{"formula": "Rb₂TeBr₄I₂", "sg": "No. 87", "xc": "DFT-LDA", "ΔHf [eV per atom]": -1.29}
{"formula": "HfZr3Ag8", "sg": "Immm", "xc": "DFT (PBEsol)", "ΔHf [eV per atom]": -0.09}
{"formula": "TiRh₅", "sg": "No. 65", "xc": "r2SCAN+SOC", "ΔHf [eV per atom]": -0.44}
{"formula": "Y₂TeH₄", "sg": "No. 166", "xc": "HSE06 hybrid DFT", "ΔHf [eV per atom]": -0.96}